## Fe3Pd3Mn2 (Pmmm), +1.6% isotropic strain within the (001) plane
mBEEF results
remark: not the ground state
D(E) averaged from about 0.2 eV below to about 0.2 eV above E_F: 0.636 states/eV per atom
spin polarisation of the electronic states near the Fermi level: -60.40 %
largest atomic spin magnetic moment: 4.052 μ_B

## YbPt2 (Fd-3m)
DFT-HSE06 results
D(E) averaged from about 0.2 eV below to about 0.2 eV above E_F: 0.573 states/eV per atom

## Sc2InS (R-3m)
DFT-PBEsol results
D(E) averaged from about 0.2 eV below to about 0.2 eV above E_F: 0.485 states/eV per atom
avg. Fermi velocity v_F: 4.289 10⁵ m/s

## rock-salt YSe (Fm-3m), uniaxial [001] strain of -1.6%
M06-SX results
D(E) averaged from about 0.2 eV below to about 0.2 eV above E_F: 0.390 states/eV per atom
avg. Fermi velocity v_F: 10.79 10⁵ m/s
strain energy: 4.219 meV atom⁻¹
uniaxial tensile stress (negative in compression): -3.544 GPa

## MgCd3 (Pmmn), on the lattice of MgAg3
DFT-r2SCAN results
D(E) averaged from about 0.2 eV below to about 0.2 eV above E_F: 0.187 states/eV per atom

## Sc4Sb2GeP (P-3m1)
DFT-r2SCAN results
D(E) averaged from about 0.2 eV below to about 0.2 eV above E_F: 0.350 states/eV per atom
polycrystalline shear modulus in the Voigt-Reuss-Hill approximation: 36.96 GPa
polycrystalline Young's modulus (Hill): 95.92 GPa
C11: 104.0 GPa
C12: 56.90 GPa
C13: 66.15 GPa

## Sc2AuAl4Ge2 (I4/mmm), on the lattice of Sc2NiAl4Ge2
DFT-r2SCAN results
D(E) averaged from about 0.2 eV below to about 0.2 eV above E_F: 0.340 states/eV per atom

## Pd2AuBi4 (R-3m), P = 2 GPa
DFT-PBEsol results
D(E) averaged from about 0.2 eV below to about 0.2 eV above E_F: 0.383 states/eV per atom

## Pd3In (Pm-3m)
DFT-r2SCAN results
D(E) averaged from about 0.2 eV below to about 0.2 eV above E_F: 0.756 states/eV per atom
avg. Fermi velocity v_F: 3.695 10⁵ m/s

## Ti6ZnGa (Pm-3)
MS2 results
D(E) averaged from about 0.2 eV below to about 0.2 eV above E_F: 0.788 states/eV per atom

## HfTaAg (P4/nmm)
DFT-PBEsol results
D(E) averaged from about 0.2 eV below to about 0.2 eV above E_F: 0.818 states/eV per atom
polycrystalline shear modulus in the Voigt-Reuss-Hill approximation: 62.29 GPa
polycrystalline Young's modulus (Hill): 164.3 GPa
C11: 206.8 GPa
C12: 116.6 GPa
C13: 126.4 GPa

## Pt2Co3Rh (Pmm2)
WC results
D(E) averaged from about 0.2 eV below to about 0.2 eV above E_F: 1.237 states/eV per atom
spin polarisation of the electronic states near the Fermi level: -40.80 %
largest atomic spin magnetic moment: 1.896 μ_B

## BiTeSe3 (P21/m), P = 1 GPa
BEEF-vdW results
D(E) averaged from about 0.2 eV below to about 0.2 eV above E_F: 0.393 states/eV per atom

## Y3TlC (Pm-3m), using the Sc3TlC cell parameters
DFT-PBEsol results
D(E) averaged from about 0.2 eV below to about 0.2 eV above E_F: 0.254 states/eV per atom
polycrystalline shear modulus in the Voigt-Reuss-Hill approximation: 102.5 GPa
polycrystalline Young's modulus (Hill): 259.0 GPa
C11: 345.6 GPa
C12: 101.7 GPa
C44: 91.20 GPa

## Mn3CoSn4 (P4/mmm)
DFT-PBEsol results
D(E) averaged from about 0.2 eV below to about 0.2 eV above E_F: 0.665 states/eV per atom
spin polarisation of the electronic states near the Fermi level: -20.71 %
largest atomic spin magnetic moment: 3.154 μ_B

## Mn4AgC2As (P-6m2)
vdW-DF-cx results
remark: doubtful
D(E) averaged from about 0.2 eV below to about 0.2 eV above E_F: 0.547 states/eV per atom

## HfTaSe4 (P-3m1)
rev-vdW-DF2 results
D(E) averaged from about 0.2 eV below to about 0.2 eV above E_F: 0.418 states/eV per atom

## LaSb (P4/mmm)
DFT-PBEsol results
D(E) averaged from about 0.2 eV below to about 0.2 eV above E_F: 0.871 states/eV per atom
avg. Fermi velocity v_F: 3.308 10⁵ m/s

## Co5Ge (P-3m1)
DFT (LDA) results
D(E) averaged from about 0.2 eV below to about 0.2 eV above E_F: 1.743 states/eV per atom
spin polarisation of the electronic states near the Fermi level: -70.09 %
largest atomic spin magnetic moment: 1.600 μ_B

## AlAgF6 (R-3), uniaxial [0001] strain of -3%
DFT-r2SCAN results
remark: doubtful: the average over energy may be far from the value at the Fermi level itself, and can even change the other way
D(E) averaged from about 0.2 eV below to about 0.2 eV above E_F: 1.334 states/eV per atom

## Nb2V3Fe (R-3m)
revTPSS results
D(E) averaged from about 0.2 eV below to about 0.2 eV above E_F: 0.924 states/eV per atom

## La2V2B3 (C2/m)
rMS-RPBEl results
D(E) averaged from about 0.2 eV below to about 0.2 eV above E_F: 0.530 states/eV per atom

## Ca2RuRhO6 (C2/m)
vdW-DF-cx results
D(E) averaged from about 0.2 eV below to about 0.2 eV above E_F: 0.737 states/eV per atom

## IrPt2PdSi4 (Pm)
WC results
D(E) averaged from about 0.2 eV below to about 0.2 eV above E_F: 0.237 states/eV per atom